Relaxed structures from a DFT study of Si on Ga's site at the P core of the Lomer edge dislocation in GaP (F-43m)

They can include metastable forms and reference structures, such as a clean host or a free molecule. Learned potentials proposed many of the starting structures, and made any amorphous part.

The defect in the dipole's cell (Ga279P280Si, charge -1), relaxed in r2SCAN:
560
Lattice="19.1433 -19.3605 -1.9294 19.1434 19.3605 1.9258 0 0 15.4207" pbc="T T T"
Ga 19.198 -17.281 -0.005
P 21.213 -15.905 -0.001
P 17.47 -15.766 0.036
Ga 23.499 -11.803 -0.001
Ga 15.912 -11.671 -0.001
Ga 19.673 -11.749 0.003
Ga 12.149 -11.511 -0.004
P 25.494 -10.461 -0.002
P 21.606 -10.373 0
P 10.209 -10.257 -0.002
P 14.079 -10.261 -0.001
P 17.823 -10.332 -0.001
Ga 8.289 -6.414 -0.001
Ga 12.114 -6.414 -0.002
Ga 15.867 -6.31 -0.001
Ga 19.588 -6.22 -0.002
Ga 23.446 -6.209 -0.002
Ga 27.372 -6.138 -0.003
Ga 31.29 -6.122 -0.003
P 10.201 -5.16 -0.001
P 6.453 -5.024 -0.001
P 13.95 -5.023 -0.001
P 17.652 -4.839 -0.002
P 21.462 -4.828 -0.002
P 25.346 -4.777 -0.003
P 33.317 -4.77 -0.003
P 29.311 -4.666 -0.003
Ga 8.995 -1.191 -0.001
Ga 11.416 -1.19 -0.001
Ga 5.329 -0.789 0
Ga 15.086 -0.789 -0.002
Si 31.901 -0.777 -0.004
Ga 1.479 -0.695 0
Ga 18.942 -0.713 -0.002
Ga 22.828 -0.672 -0.002
Ga 26.77 -0.594 -0.003
Ga 35.843 -0.565 -0.003
P 18.782 -18.636 1.917
Ga 21.408 -14.543 1.929
P 23.416 -13.197 1.928
P 19.581 -13.097 1.944
P 15.842 -12.989 1.93
Ga 10.205 -8.966 1.925
Ga 14.065 -8.968 1.926
Ga 17.822 -8.994 1.927
Ga 21.602 -8.989 1.928
Ga 25.482 -9.031 1.926
Ga 29.345 -9.039 1.926
P 8.27 -7.706 1.926
P 12.138 -7.704 1.926
P 15.944 -7.624 1.927
P 19.688 -7.587 1.927
P 23.531 -7.61 1.927
P 27.407 -7.577 1.927
Ga 10.2 -3.881 1.927
Ga 6.567 -3.715 1.927
Ga 13.832 -3.715 1.927
Ga 17.458 -3.482 1.925
Ga 21.276 -3.452 1.925
Ga 25.206 -3.38 1.926
Ga 33.421 -3.345 1.905
P 8.444 -2.428 1.926
P 11.957 -2.429 1.927
P 4.908 -2.128 1.926
P 15.49 -2.127 1.926
P 19.277 -2.064 1.925
P 23.132 -2.036 1.926
P 31.392 -1.981 1.881
P 35.509 -1.999 1.899
P 27.122 -1.943 1.927
Ga 7.866 1.832 1.927
Ga 12.556 1.833 1.927
Ga 3.903 2.02 1.928
Ga 16.532 2.013 1.926
Ga 20.395 2.059 1.925
Ga 24.184 2.117 1.923
Ga 34.683 2.233 1.905
Ga 27.728 2.548 1.906
Ga 31.066 2.481 1.882
P 10.213 2.984 1.927
P 6.005 3.335 1.928
P 14.428 3.329 1.927
P 18.378 3.44 1.926
P 22.201 3.492 1.926
P 25.783 3.756 1.922
P 32.97 3.764 1.928
P 29.414 4.057 1.899
Ga 8.272 7.413 1.927
Ga 12.147 7.414 1.927
Ga 16.065 7.555 1.926
Ga 19.902 7.59 1.926
Ga 23.653 7.686 1.924
Ga 27.422 7.839 1.921
P 10.208 8.877 1.927
P 14.066 8.902 1.926
P 17.964 8.974 1.926
P 21.74 9.023 1.925
P 25.489 9.09 1.924
Ga 19.949 13.149 1.926
Ga 23.679 13.051 1.925
Ga 16.089 13.164 1.926
P 18.07 14.543 1.926
P 21.891 14.521 1.926
Ga 17.634 -14.452 1.958
Ga 29.281 -3.268 1.969
Ga 19.162 -17.298 3.849
P 33.318 -4.763 3.84
Ga 1.456 -0.708 3.849
Ga 35.846 -0.657 3.836
Ga 31.908 -0.586 3.799
P 34.054 0.827 3.802
P 28.24 1.282 3.848
Ga 25.671 5.081 3.847
Ga 33.046 5.09 3.843
Ga 29.377 5.325 3.824
P 27.443 6.544 3.841
Ga 18.227 15.937 3.845
P 20.256 17.303 3.847
P 17.367 -15.855 3.851
P 21.181 -15.916 3.852
Ga 23.495 -11.804 3.856
Ga 15.907 -11.666 3.854
Ga 19.673 -11.747 3.868
Ga 12.143 -11.511 3.852
P 25.492 -10.461 3.855
P 21.606 -10.371 3.86
P 10.206 -10.257 3.853
P 14.073 -10.259 3.854
P 17.82 -10.33 3.856
Ga 8.289 -6.415 3.854
Ga 12.114 -6.414 3.854
Ga 15.866 -6.308 3.854
Ga 19.588 -6.218 3.854
Ga 23.447 -6.207 3.854
Ga 27.362 -6.161 3.87
Ga 31.306 -6.14 3.857
P 10.201 -5.16 3.854
P 6.453 -5.024 3.854
P 13.949 -5.023 3.854
P 17.652 -4.838 3.853
P 21.464 -4.826 3.853
P 25.35 -4.779 3.855
P 29.313 -4.718 3.878
Ga 8.991 -1.19 3.854
Ga 11.413 -1.188 3.854
Ga 5.316 -0.79 3.853
Ga 15.087 -0.789 3.854
Ga 18.944 -0.713 3.853
Ga 22.831 -0.671 3.852
Ga 26.782 -0.584 3.85
P 7.422 0.515 3.853
P 12.986 0.515 3.854
P 3.516 0.67 3.852
P 16.893 0.666 3.853
P 20.77 0.712 3.853
P 24.657 0.783 3.853
P 30.48 1.286 3.854
Ga 10.211 4.45 3.855
Ga 6.158 4.717 3.856
Ga 14.266 4.713 3.854
Ga 18.165 4.808 3.853
Ga 21.98 4.852 3.853
P 8.253 5.968 3.856
P 12.17 5.968 3.854
P 16.154 6.158 3.854
P 20.018 6.221 3.854
P 23.732 6.359 3.851
P 31.287 6.569 3.85
Ga 14.067 10.337 3.853
Ga 17.952 10.367 3.853
Ga 21.73 10.366 3.852
Ga 25.49 10.386 3.851
P 23.611 11.732 3.852
P 12.13 11.791 3.853
P 16.018 11.752 3.852
P 19.862 11.773 3.852
Ga 22.074 15.882 3.853
P 18.779 -18.642 5.781
Ga 21.392 -14.552 5.78
Ga 17.583 -14.506 5.781
P 23.403 -13.204 5.779
P 19.545 -13.13 5.78
P 15.837 -12.989 5.781
Ga 10.203 -8.967 5.782
Ga 14.062 -8.967 5.781
Ga 17.82 -8.991 5.781
Ga 21.606 -8.982 5.782
Ga 25.479 -9.038 5.787
P 8.269 -7.706 5.782
P 12.135 -7.704 5.782
P 15.941 -7.622 5.782
P 19.687 -7.586 5.781
P 23.535 -7.607 5.782
P 27.405 -7.588 5.792
Ga 10.202 -3.881 5.782
Ga 6.57 -3.715 5.782
Ga 13.833 -3.714 5.782
Ga 17.462 -3.481 5.781
Ga 21.284 -3.452 5.78
Ga 25.224 -3.377 5.778
Ga 33.471 -3.374 5.773
Ga 29.348 -3.246 5.772
P 8.446 -2.428 5.781
P 11.958 -2.427 5.782
P 4.912 -2.129 5.782
P 15.492 -2.127 5.781
P 19.282 -2.064 5.781
P 23.144 -2.034 5.78
P 35.545 -2.023 5.772
P 27.152 -1.935 5.779
P 31.545 -1.933 5.755
Ga 7.854 1.83 5.782
Ga 12.554 1.832 5.782
Ga 3.88 2.014 5.781
Ga 16.53 2.013 5.781
Ga 20.391 2.059 5.781
Ga 24.178 2.115 5.78
Ga 34.524 2.115 5.76
Ga 27.709 2.564 5.775
Ga 31.012 2.566 5.78
P 10.208 2.982 5.782
P 5.988 3.33 5.782
P 14.426 3.329 5.782
P 18.375 3.44 5.781
P 22.195 3.491 5.781
P 25.765 3.763 5.779
P 32.948 3.775 5.778
P 29.358 4.11 5.776
Ga 8.27 7.413 5.784
Ga 12.148 7.414 5.782
Ga 16.065 7.556 5.781
Ga 19.902 7.591 5.781
Ga 23.653 7.686 5.779
Ga 27.423 7.833 5.77
P 10.207 8.876 5.783
P 14.066 8.903 5.781
P 17.963 8.975 5.781
P 21.74 9.023 5.779
P 25.491 9.086 5.776
Ga 23.68 13.048 5.781
Ga 19.949 13.149 5.777
Ga 16.089 13.166 5.774
P 18.072 14.547 5.773
P 21.893 14.519 5.78
Ga 19.162 -17.298 7.713
P 17.367 -15.856 7.71
P 21.181 -15.916 7.709
Ga 23.491 -11.81 7.705
Ga 15.906 -11.666 7.709
Ga 19.671 -11.748 7.694
Ga 12.143 -11.511 7.711
P 25.487 -10.473 7.706
P 21.604 -10.373 7.701
P 10.206 -10.257 7.71
P 14.072 -10.259 7.708
P 17.82 -10.331 7.706
Ga 8.29 -6.416 7.71
Ga 12.115 -6.414 7.709
Ga 15.867 -6.308 7.709
Ga 19.59 -6.218 7.708
Ga 23.453 -6.206 7.708
Ga 27.377 -6.136 7.708
Ga 31.321 -6.131 7.707
P 10.202 -5.16 7.71
P 6.455 -5.024 7.71
P 13.95 -5.022 7.709
P 17.654 -4.838 7.708
P 21.468 -4.826 7.708
P 25.356 -4.772 7.708
P 33.34 -4.769 7.707
P 29.349 -4.665 7.708
Ga 8.991 -1.189 7.709
Ga 11.413 -1.188 7.71
Ga 5.315 -0.79 7.71
Ga 15.087 -0.789 7.709
Ga 1.457 -0.711 7.71
Ga 18.945 -0.714 7.709
Ga 22.833 -0.672 7.708
Ga 35.858 -0.667 7.707
Ga 26.789 -0.584 7.708
Ga 31.922 -0.587 7.707
P 7.42 0.514 7.71
P 12.986 0.515 7.709
P 3.513 0.668 7.71
P 16.894 0.666 7.708
P 20.771 0.712 7.708
P 24.659 0.781 7.708
P 34.041 0.795 7.707
P 28.236 1.288 7.708
P 30.476 1.285 7.707
Ga 10.208 4.448 7.709
Ga 6.149 4.712 7.709
Ga 14.265 4.713 7.709
Ga 18.163 4.808 7.708
Ga 21.976 4.852 7.709
Ga 25.664 5.085 7.708
Ga 33.047 5.091 7.707
Ga 29.357 5.356 7.708
P 8.248 5.964 7.709
P 12.169 5.966 7.709
P 16.153 6.158 7.708
P 20.016 6.222 7.709
P 23.726 6.362 7.708
P 27.424 6.563 7.708
P 31.285 6.569 7.707
Ga 10.206 10.318 7.712
Ga 14.073 10.333 7.711
Ga 17.954 10.369 7.707
Ga 21.731 10.366 7.707
Ga 25.494 10.379 7.708
P 23.614 11.727 7.708
P 12.139 11.786 7.713
P 16.02 11.755 7.705
P 19.863 11.775 7.706
Ga 18.258 15.917 7.705
Ga 22.083 15.879 7.707
P 20.266 17.3 7.706
P 18.781 -18.636 9.644
Ga 17.633 -14.453 9.604
Ga 21.407 -14.545 9.633
P 23.415 -13.2 9.634
P 19.58 -13.098 9.618
P 15.842 -12.99 9.632
Ga 10.205 -8.967 9.638
Ga 14.065 -8.968 9.637
Ga 17.822 -8.994 9.635
Ga 21.601 -8.99 9.632
Ga 25.478 -9.039 9.627
P 8.271 -7.706 9.638
P 12.138 -7.704 9.637
P 15.944 -7.624 9.636
P 19.688 -7.588 9.635
P 23.532 -7.612 9.632
P 27.404 -7.589 9.622
Ga 10.202 -3.881 9.637
Ga 6.57 -3.715 9.637
Ga 13.833 -3.714 9.637
Ga 17.462 -3.481 9.636
Ga 21.284 -3.452 9.636
Ga 25.224 -3.377 9.638
Ga 33.471 -3.374 9.642
Ga 29.348 -3.246 9.643
P 8.446 -2.428 9.637
P 11.958 -2.427 9.637
P 4.912 -2.128 9.638
P 15.492 -2.127 9.636
P 19.282 -2.064 9.636
P 23.143 -2.034 9.636
P 35.545 -2.023 9.642
P 27.152 -1.935 9.637
Ga 7.854 1.83 9.637
Ga 12.554 1.832 9.637
Ga 3.879 2.014 9.639
Ga 16.53 2.013 9.636
Ga 20.391 2.059 9.636
Ga 24.178 2.115 9.636
Ga 27.709 2.563 9.641
Ga 31.012 2.566 9.634
P 10.208 2.982 9.637
P 5.988 3.33 9.637
P 14.426 3.329 9.637
P 18.375 3.44 9.636
P 22.195 3.491 9.636
P 25.765 3.763 9.637
P 32.947 3.775 9.636
P 29.358 4.11 9.639
Ga 8.27 7.409 9.636
Ga 12.149 7.411 9.636
Ga 16.067 7.554 9.637
Ga 19.901 7.593 9.636
Ga 23.652 7.686 9.637
Ga 27.423 7.834 9.646
P 10.208 8.871 9.636
P 14.069 8.899 9.637
P 17.963 8.977 9.637
P 21.739 9.025 9.636
P 25.49 9.087 9.64
Ga 23.683 13.048 9.635
Ga 19.957 13.144 9.636
Ga 16.101 13.157 9.637
P 18.082 14.541 9.636
P 21.897 14.519 9.636
P 31.545 -1.933 9.659
Ga 34.524 2.115 9.654
P 17.469 -15.767 11.527
Ga 27.361 -6.162 11.545
P 29.312 -4.719 11.537
Ga 19.198 -17.282 11.566
P 21.213 -15.906 11.562
Ga 23.498 -11.803 11.561
Ga 15.912 -11.671 11.563
Ga 19.673 -11.75 11.558
Ga 12.149 -11.511 11.567
P 25.494 -10.461 11.561
P 21.606 -10.374 11.56
P 10.209 -10.257 11.566
P 14.079 -10.261 11.564
P 17.823 -10.332 11.563
Ga 8.29 -6.415 11.565
Ga 12.115 -6.414 11.565
Ga 15.867 -6.31 11.564
Ga 19.588 -6.22 11.563
Ga 23.446 -6.21 11.561
Ga 31.305 -6.141 11.558
P 10.202 -5.16 11.565
P 6.453 -5.024 11.565
P 13.951 -5.023 11.564
P 17.652 -4.839 11.563
P 21.464 -4.828 11.563
P 25.348 -4.781 11.56
P 33.318 -4.763 11.575
Ga 8.991 -1.189 11.564
Ga 11.413 -1.188 11.565
Ga 5.316 -0.79 11.566
Ga 15.087 -0.789 11.564
Ga 1.456 -0.708 11.571
Ga 18.944 -0.713 11.564
Ga 22.831 -0.671 11.564
Ga 35.846 -0.657 11.578
Ga 26.782 -0.584 11.565
Ga 31.908 -0.587 11.615
P 7.422 0.515 11.566
P 12.986 0.515 11.564
P 3.516 0.67 11.568
P 16.893 0.666 11.564
P 20.77 0.712 11.563
P 24.657 0.783 11.564
P 34.053 0.827 11.612
P 28.24 1.282 11.568
P 30.48 1.286 11.561
Ga 10.212 4.449 11.564
Ga 6.158 4.715 11.563
Ga 14.267 4.713 11.564
Ga 18.165 4.808 11.565
Ga 21.979 4.853 11.564
Ga 25.67 5.081 11.569
Ga 33.045 5.09 11.571
Ga 29.377 5.325 11.591
P 8.253 5.966 11.564
P 12.171 5.966 11.565
P 16.155 6.158 11.565
P 20.018 6.223 11.563
P 23.731 6.36 11.565
P 27.442 6.544 11.575
P 31.287 6.569 11.564
Ga 10.205 10.318 11.561
Ga 14.073 10.333 11.563
Ga 17.953 10.369 11.566
Ga 21.73 10.367 11.565
Ga 25.491 10.386 11.565
P 23.611 11.732 11.564
P 12.138 11.786 11.56
P 16.02 11.755 11.569
P 19.862 11.776 11.567
Ga 18.258 15.917 11.568
Ga 22.083 15.879 11.564
P 20.266 17.299 11.566
Ga 29.281 -3.27 13.445
P 18.82 -18.623 13.491
Ga 17.63 -14.462 13.491
Ga 21.414 -14.542 13.491
P 23.421 -13.195 13.491
P 19.58 -13.103 13.491
P 15.844 -12.992 13.492
Ga 10.206 -8.966 13.492
Ga 14.067 -8.969 13.492
Ga 17.823 -8.995 13.491
Ga 21.603 -8.99 13.49
Ga 25.483 -9.032 13.49
Ga 29.346 -9.039 13.49
P 8.271 -7.705 13.492
P 12.139 -7.705 13.492
P 15.945 -7.624 13.492
P 19.688 -7.588 13.491
P 23.532 -7.611 13.49
P 27.407 -7.577 13.489
Ga 10.2 -3.881 13.492
Ga 6.567 -3.714 13.492
Ga 13.832 -3.715 13.492
Ga 17.458 -3.482 13.491
Ga 21.276 -3.453 13.491
Ga 25.205 -3.381 13.489
Ga 33.42 -3.345 13.509
P 8.444 -2.428 13.492
P 11.958 -2.429 13.492
P 4.908 -2.128 13.494
P 15.49 -2.127 13.492
P 19.277 -2.064 13.492
P 23.132 -2.036 13.49
P 31.391 -1.982 13.533
P 35.509 -1.999 13.515
P 27.121 -1.944 13.488
Ga 7.866 1.832 13.492
Ga 12.556 1.833 13.492
Ga 3.903 2.02 13.493
Ga 16.532 2.013 13.491
Ga 20.395 2.059 13.492
Ga 24.184 2.117 13.493
Ga 34.683 2.233 13.51
Ga 27.728 2.548 13.51
Ga 31.066 2.481 13.532
P 10.213 2.983 13.492
P 6.004 3.334 13.492
P 14.428 3.329 13.492
P 18.378 3.44 13.492
P 22.2 3.492 13.491
P 25.783 3.756 13.494
P 32.97 3.764 13.486
P 29.414 4.057 13.516
Ga 8.272 7.413 13.491
Ga 12.149 7.414 13.492
Ga 16.066 7.556 13.492
Ga 19.902 7.591 13.492
Ga 23.653 7.687 13.492
Ga 27.422 7.839 13.494
P 10.209 8.877 13.491
P 14.067 8.903 13.493
P 17.964 8.974 13.493
P 21.74 9.023 13.492
P 25.489 9.09 13.492
Ga 19.949 13.15 13.496
Ga 23.679 13.051 13.492
Ga 16.088 13.166 13.499
P 18.072 14.547 13.5
P 21.892 14.521 13.493
P 7.431 0.517 15.42
P 12.986 0.515 15.42
P 3.538 0.676 15.421
P 16.892 0.666 15.419
P 20.768 0.712 15.419
P 24.652 0.782 15.419
P 34.217 1.046 15.418
P 30.528 1.085 15.417
P 28.251 1.239 15.418
Ga 10.213 4.45 15.42
Ga 6.162 4.717 15.42
Ga 14.267 4.713 15.42
Ga 18.166 4.807 15.419
Ga 21.981 4.852 15.419
Ga 25.671 5.081 15.418
Ga 33.053 5.079 15.418
Ga 29.374 5.34 15.418
P 8.256 5.969 15.42
P 12.171 5.968 15.42
P 16.155 6.158 15.42
P 20.019 6.221 15.419
P 23.732 6.359 15.418
P 27.439 6.55 15.418
P 31.295 6.567 15.418
Ga 14.067 10.337 15.421
Ga 17.953 10.367 15.42
Ga 21.73 10.366 15.419
Ga 25.491 10.387 15.419
P 23.611 11.732 15.419
P 12.13 11.791 15.421
P 16.018 11.752 15.421
P 19.862 11.774 15.42
Ga 18.227 15.937 15.428
Ga 22.074 15.883 15.42
P 20.255 17.304 15.425
